r2SCAN+rVV10 run on kotulskite (PdTe) (P63/mmc, No. 194), (11-20) face, 6.2 Å film (remark: doubtful: it includes the strain energy of another functional's geometry) finished: surface energy = 0.70 J/m2
r2SCAN run on CrHf2N3(001) surface (I4/mmm, No. 139), 19.7 Å film finished: mean distance to the nearest neighbour = 2.117 Å, distance between the film's outermost nuclei = 17.57 Å, shortest distance between two atoms = 2.016 Å